First-principles data

| compound | system | method | remark | desorption energy of the etch product [eV] |
|---|---|---|---|---|
| HfF$_4$(100) with one added HfF$_4$ unit | reaction Hf(OCH3)3* + F* → HfF(OCH3)3(g) at the added Hf atom (originally bonded to 6 F), 1.52 nm² surface cell | rev-vdW-DF2//r2SCAN+rVV10 | not checked against measurements | 2.37 |
| LaCl$_3$(10$\bar{1}$0) | reaction La(dmae)2* + Cl* → La vacancy + LaCl(dmae)2(g) (dmae = 2-dimethylaminoethoxide) at a top La atom (originally bonded to 8 Cl), 1.96 nm² surface cell | RPBE//r2SCAN+rVV10 | not checked against measurements | 1.47 |
| chlorinated monoclinic HfO2(-111), with 9.2 Cl per nm² | reaction Hf(dmae)3* + Cl* → Hf vacancy + HfCl(dmae)3(g) (dmae = 2-dimethylaminoethoxide) at a top Hf atom (originally bonded to 4 O and 3 Cl), 1.31 nm² cell | RPBE//r2SCAN+rVV10 | not checked against measurements; includes the strain of a crowded layer; may include a rearrangement of the surface | -0.31 |
| 6-coordinate surface site on α-AlF$_3$(01$\bar{1}$2) | reaction Al(SCH3)3* → Al vacancy + Al(SCH3)3(g) at a top Al atom (originally bonded to 6 F), 1.92 nm² surface cell | RPBE//r2SCAN+rVV10 | not checked against measurements; a state may be metastable | 1.45 |
| CuCl(110) | reaction Cu(Me2amd)* → Cu vacancy + Cu(Me2amd)(g) (Me2amd = N,N'-dimethylacetamidinate) at a top Cu atom (originally bonded to 3 Cl), 1.60 nm² cell | r2SCAN+rVV10 | not checked against measurements; the whole slab distorted, so it may not be the real surface | 4.06 |
| a-ZrF$_4$ | reaction Zr(acac)3* + F* → Zr vacancy + ZrF(acac)3(g) at a top Zr atom (originally bonded to 6 F), 1.39 nm² surface cell | ωB97M-V//r2SCAN+rVV10 | not checked against measurements; a state may be metastable; crowded by its periodic images; one site of one small amorphous model | 3.40 |
| SnF4(001) | reaction Sn(OCH3)3* + F* → Sn vacancy + SnF(OCH3)3(g) at a top Sn atom (originally bonded to 6 F), 1.65 nm² cell | ωB97M-V//r2SCAN+rVV10 | not checked against measurements | 4.78 |
| SrF$_2$(111) | reaction Sr(dmae)2* → Sr vacancy + Sr(dmae)2(g) (dmae = 2-dimethylaminoethoxide) at a top Sr atom (originally bonded to 7 F), 1.29 nm² surface cell | ωB97M-V//r2SCAN+rVV10 | not checked against measurements; crowded by its periodic images | 6.87 |
| LaF$_3$(0001) | reaction La(CF3COO)3* → La vacancy + La(CF3COO)3(g) at a top La atom (originally bonded to 9 F), 1.33 nm² surface cell | ωB97M-V//r2SCAN+rVV10 | not checked against measurements | 7.17 |
| GaF$_3$ (01$\bar{1}$2) facet at its site of sixfold coordination | reaction Ga(Me2amd)* + 2 F* → Ga vacancy + GaF2(Me2amd)(g) (Me2amd = N,N'-dimethylacetamidinate) at a top Ga atom (originally bonded to 6 F), 2.01 nm² surface cell | r2SCAN+rVV10 | not checked against measurements | 5.49 |
| a-HfF$_4$ | reaction Hf(C2H5)4* → Hf vacancy + Hf(C2H5)4(g) at a top Hf atom (originally bonded to 6 F), 1.39 nm² surface cell | r2SCAN+rVV10 | not checked against measurements; one site of one small amorphous model | 1.53 |
| CuCl$_2$(001) | reaction Cu(SMe2)* + 2 Cl* → Cu vacancy + CuCl2(SMe2)(g) at a top Cu atom (originally bonded to 4 Cl), 1.67 nm² surface cell | HSE06-D3(BJ)//r2SCAN+rVV10 | not checked against measurements; a lower magnetic state may exist; a state may be metastable; its electronic state is in doubt | 2.52 |
| fluorinated rutile SnO2(110), with 9.3 F per nm² | reaction Sn(OiPr)4* → Sn vacancy + Sn(OiPr)4(g) at a top Sn atom (originally bonded to 5 O and 1 F), 1.29 nm² cell | rev-vdW-DF2//r2SCAN+rVV10 | not checked against measurements; a state may be metastable; crowded by its periodic images; sensitive to the slab's thickness | 2.48 |
| CoCl$_2$(10$\bar{1}$4) with one added CoCl$_2$ unit | reaction CoH2* → CoH2(g) at the added Co atom (originally bonded to 4 Cl), 1.49 nm² surface cell | HSE06-D3(BJ)//r2SCAN+rVV10 | not checked against measurements; a state may be metastable; another spin state is close in energy | 0.60 |
| ScF3(100) at its fivefold site | reaction Sc(OH)* + 2 F* → Sc vacancy + ScF2(OH)(g) at a top Sc atom (originally bonded to 5 F), 1.62 nm² cell | HSE06-D3(BJ)//r2SCAN+rVV10 | not checked against measurements; includes a rearrangement of the surface; the vacancy's form may be peculiar to r2SCAN+rVV10 | 5.87 |
| β-PbF2(111) | reaction Pb(HCOO)2* → Pb vacancy + Pb(HCOO)2(g) at a top Pb atom (originally bonded to 7 F), 1.35 nm² cell | ωB97M-V//r2SCAN+rVV10 | not checked against measurements; may include a rearrangement of the surface; the vacancy's form may be peculiar to r2SCAN+rVV10 | 2.70 |